First-principles data

Fe2 O3 (Ia3̄)
functional: PBEsol+SOC
remark: doubtful
magnetization M: 0.84 μB/atom
expt.: Fe2 O3 (maghemite (γ)): saturation moment per atom = 0.5 μB